Computed values

formula  case  method  remark  result
gaseous MoO2HCl  name: chlorohydridodioxomolybdenum  ωB97M-V//ωB97X-D3(BJ)  -  O 2p share of the orbital emptied by vertical ionization 97 %; root-mean-square radius of the orbital emptied by vertical ionization 1.6 Å
gaseous Sn(OAc)2  name: bis(acetato)tin  ωB97M-V//ωB97X-D3(BJ)  -  O 2p share of the orbital emptied by vertical ionization 34 %; Sn 5s share of the orbital emptied by vertical ionization 32 %; Sn 5p share of the orbital emptied by vertical ionization 24 %; C 2p share of the orbital emptied by vertical ionization 5 %; root-mean-square radius of the orbital emptied by vertical ionization 2.1 Å
gaseous ReO3Cl  name: chlorotrioxorhenium  ωB97M-V//ωB97X-D3(BJ)  -  O 2p share of the orbital emptied by vertical ionization 96 %; root-mean-square radius of the orbital emptied by vertical ionization 1.6 Å
gaseous BH(OH)2  name: dihydroxyborane  ωB97M-V//ωB97X-D3(BJ)  -  O 2p share of the orbital emptied by vertical ionization 96 %; root-mean-square radius of the orbital emptied by vertical ionization 1.4 Å
gaseous HfOBr2  name: dibromooxohafnium  ωB97M-V//ωB97X-D3(BJ)  -  O 2p share of the orbital emptied by vertical ionization 53 %; Br 4p share of the orbital emptied by vertical ionization 43 %; root-mean-square radius of the orbital emptied by vertical ionization 2.2 Å
gaseous Ge(OH)2  name: dihydroxogermanium  ωB97M-V//ωB97X-D3(BJ)  -  O 2p share of the orbital emptied by vertical ionization 38 %; Ge 4s share of the orbital emptied by vertical ionization 33 %; Ge 4p share of the orbital emptied by vertical ionization 23 %; root-mean-square radius of the orbital emptied by vertical ionization 1.7 Å
gaseous Zr(OMe)4(CO)  name: carbonyltetramethoxozirconium  ωB97M-V//ωB97X-D3(BJ)  -  O 2p share of the orbital emptied by vertical ionization 79 %; H 1s share of the orbital emptied by vertical ionization 14 %; C 2p share of the orbital emptied by vertical ionization 6 %; root-mean-square radius of the orbital emptied by vertical ionization 2.3 Å
gaseous OEt  name: ethoxyl radical  ωB97M-V//ωB97X-D3(BJ)  a structure keeps a stray imaginary mode  O 2p share of the orbital emptied by vertical ionization 77 %; C 2p share of the orbital emptied by vertical ionization 13 %; H 1s share of the orbital emptied by vertical ionization 7 %; root-mean-square radius of the orbital emptied by vertical ionization 1.3 Å
gaseous Si(OMe)3(OAc)  name: (acetato)trimethoxysilane  ωB97M-V//ωB97X-D3(BJ)  -  O 2p share of the orbital emptied by vertical ionization 86 %; C 2p share of the orbital emptied by vertical ionization 9 %; root-mean-square radius of the orbital emptied by vertical ionization 1.7 Å
gaseous GaCl2(OiPr)  name: dichloro(isopropoxo)gallium  ωB97M-V//ωB97X-D3(BJ)  -  O 2p share of the orbital emptied by vertical ionization 64 %; C 2p share of the orbital emptied by vertical ionization 19 %; H 1s share of the orbital emptied by vertical ionization 8 %; root-mean-square radius of the orbital emptied by vertical ionization 1.6 Å
gaseous Ge(OEt)2  name: diethoxogermanium  ωB97M-V//ωB97X-D3(BJ)  -  O 2p share of the orbital emptied by vertical ionization 41 %; Ge 4s share of the orbital emptied by vertical ionization 24 %; Ge 4p share of the orbital emptied by vertical ionization 21 %; H 1s share of the orbital emptied by vertical ionization 6 %; C 2p share of the orbital emptied by vertical ionization 5 %; root-mean-square radius of the orbital emptied by vertical ionization 1.8 Å
gaseous HfCl3(OEt)  name: trichloro(ethoxo)hafnium  ωB97M-V//ωB97X-D3(BJ)  -  O 2p share of the orbital emptied by vertical ionization 49 %; Cl 3p share of the orbital emptied by vertical ionization 24 %; H 1s share of the orbital emptied by vertical ionization 15 %; C 2p share of the orbital emptied by vertical ionization 9 %; root-mean-square radius of the orbital emptied by vertical ionization 2.1 Å
gaseous CF3COMe  name: 1,1,1-trifluoroacetone  ωB97M-V//ωB97X-D3(BJ)  -  O 2p share of the orbital emptied by vertical ionization 67 %; C 2p share of the orbital emptied by vertical ionization 18 %; F 2p share of the orbital emptied by vertical ionization 7 %; C 2s share of the orbital emptied by vertical ionization 4 %; root-mean-square radius of the orbital emptied by vertical ionization 1.4 Å
gaseous SiMe3(OiPr)  name: isopropoxytrimethylsilane  ωB97M-V//ωB97X-D3(BJ)  -  O 2p share of the orbital emptied by vertical ionization 50 %; C 2p share of the orbital emptied by vertical ionization 38 %; root-mean-square radius of the orbital emptied by vertical ionization 1.9 Å
gaseous Zn(OAc)2  name: bis(acetato)zinc  ωB97M-V//ωB97X-D3(BJ)  -  O 2p share of the orbital emptied by vertical ionization 91 %; Zn 3d share of the orbital emptied by vertical ionization 5 %; root-mean-square radius of the orbital emptied by vertical ionization 1.5 Å
gaseous Al(OEt)3  name: triethoxoaluminium  ωB97M-V//ωB97X-D3(BJ)  -  O 2p share of the orbital emptied by vertical ionization 73 %; C 2p share of the orbital emptied by vertical ionization 15 %; H 1s share of the orbital emptied by vertical ionization 9 %; root-mean-square radius of the orbital emptied by vertical ionization 2.2 Å
gaseous SbOF  name: fluorooxoantimony  ωB97M-V//ωB97X-D3(BJ)  -  O 2p share of the orbital emptied by vertical ionization 83 %; F 2p share of the orbital emptied by vertical ionization 5 %; Sb 5p share of the orbital emptied by vertical ionization 5 %; Sb 5s share of the orbital emptied by vertical ionization 4 %; root-mean-square radius of the orbital emptied by vertical ionization 1.3 Å
gaseous ZrCl3(OEt)  name: trichloro(ethoxo)zirconium  ωB97M-V//ωB97X-D3(BJ)  -  O 2p share of the orbital emptied by vertical ionization 48 %; Cl 3p share of the orbital emptied by vertical ionization 25 %; H 1s share of the orbital emptied by vertical ionization 15 %; C 2p share of the orbital emptied by vertical ionization 9 %; root-mean-square radius of the orbital emptied by vertical ionization 2.2 Å
gaseous Ti(OiPr)4  name: tetraisopropoxotitanium (TTIP)  ωB97M-V//ωB97X-D3(BJ)  -  O 2p share of the orbital emptied by vertical ionization 76 %; C 2p share of the orbital emptied by vertical ionization 16 %; H 1s share of the orbital emptied by vertical ionization 5 %; root-mean-square radius of the orbital emptied by vertical ionization 2.1 Å
gaseous Sb(OEt)3  name: triethoxoantimony  ωB97M-V//ωB97X-D3(BJ)  -  O 2p share of the orbital emptied by vertical ionization 56 %; Sb 5p share of the orbital emptied by vertical ionization 15 %; Sb 5s share of the orbital emptied by vertical ionization 12 %; C 2p share of the orbital emptied by vertical ionization 8 %; H 1s share of the orbital emptied by vertical ionization 6 %; root-mean-square radius of the orbital emptied by vertical ionization 2.1 Å
gaseous MgF(OH)  name: fluoro(hydroxo)magnesium  ωB97M-V//ωB97X-D3(BJ)  -  O 2p share of the orbital emptied by vertical ionization 98 %; root-mean-square radius of the orbital emptied by vertical ionization 0.9 Å
gaseous GaCl2(OtBu)  name: (tert-butoxo)dichlorogallium  ωB97M-V//ωB97X-D3(BJ)  -  O 2p share of the orbital emptied by vertical ionization 61 %; C 2p share of the orbital emptied by vertical ionization 25 %; H 1s share of the orbital emptied by vertical ionization 4 %; root-mean-square radius of the orbital emptied by vertical ionization 1.6 Å
gaseous TeOCl2  name: dichlorooxotellurium  ωB97M-V//ωB97X-D3(BJ)  -  O 2p share of the orbital emptied by vertical ionization 71 %; Cl 3p share of the orbital emptied by vertical ionization 16 %; Te 5s share of the orbital emptied by vertical ionization 6 %; Te 5p share of the orbital emptied by vertical ionization 5 %; root-mean-square radius of the orbital emptied by vertical ionization 1.7 Å
gaseous WF5(OiPr)  name: pentafluoro(isopropoxo)tungsten  ωB97M-V//ωB97X-D3(BJ)  -  O 2p share of the orbital emptied by vertical ionization 41 %; C 2p share of the orbital emptied by vertical ionization 32 %; H 1s share of the orbital emptied by vertical ionization 11 %; F 2p share of the orbital emptied by vertical ionization 9 %; W 5d share of the orbital emptied by vertical ionization 4 %; root-mean-square radius of the orbital emptied by vertical ionization 1.8 Å
gaseous AcOMe  name: methyl acetate  ωB97M-V//ωB97X-D3(BJ)  -  O 2p share of the orbital emptied by vertical ionization 86 %; C 2p share of the orbital emptied by vertical ionization 10 %; root-mean-square radius of the orbital emptied by vertical ionization 1.3 Å
gaseous n-C3F7OCH3  name: heptafluoropropyl methyl ether  ωB97M-V//ωB97X-D3(BJ)  -  O 2p share of the orbital emptied by vertical ionization 65 %; H 1s share of the orbital emptied by vertical ionization 14 %; C 2p share of the orbital emptied by vertical ionization 10 %; F 2p share of the orbital emptied by vertical ionization 9 %; root-mean-square radius of the orbital emptied by vertical ionization 1.4 Å
gaseous InO  name: indium monoxide  ωB97M-V//ωB97X-D3(BJ)  -  O 2p share of the orbital emptied by vertical ionization 49 %; In 5s share of the orbital emptied by vertical ionization 37 %; In 5p share of the orbital emptied by vertical ionization 10 %; root-mean-square radius of the orbital emptied by vertical ionization 1.9 Å
gaseous GaOI  name: iodooxogallium  ωB97M-V//ωB97X-D3(BJ)  -  O 2p share of the orbital emptied by vertical ionization 86 %; Ga 4p share of the orbital emptied by vertical ionization 8 %; root-mean-square radius of the orbital emptied by vertical ionization 1.2 Å
gaseous SiOClBr  name: bromochlorooxosilicon  ωB97M-V//ωB97X-D3(BJ)  -  O 2p share of the orbital emptied by vertical ionization 80 %; Br 4p share of the orbital emptied by vertical ionization 10 %; Cl 3p share of the orbital emptied by vertical ionization 5 %; root-mean-square radius of the orbital emptied by vertical ionization 1.5 Å
gaseous SnMe(OMe)3  name: trimethoxo(methyl)tin  ωB97M-V//ωB97X-D3(BJ)  -  O 2p share of the orbital emptied by vertical ionization 78 %; H 1s share of the orbital emptied by vertical ionization 14 %; C 2p share of the orbital emptied by vertical ionization 7 %; root-mean-square radius of the orbital emptied by vertical ionization 1.8 Å